First-principles data

SiH3SiHSiH3 adsorbed on the CH3CH(CH3)O-precovered, Si-terminated C54-TiSi2(111) surface (4.4 CH3CH(CH3)O/nm²), periodic surface cell of 1.36 square nanometres
functional: rev-vdW-DF2
remark: the surface itself rearranges; an adsorbed state may be short-lived; the layer has a lower arrangement that the search missed; the search may have missed a lower arrangement of the layer
shortest adsorbate-to-substrate Si–Ti bond distance: 2.62 Å
shortest adsorbate-to-substrate H–Ti bond distance: 1.82 Å
shortest Si_ads–Si_surf distance: 2.53 Å
max. Si-H bond length (adsorbate): 1.77 Å
longest intra-adsorbate Si-Si bond length: 2.43 Å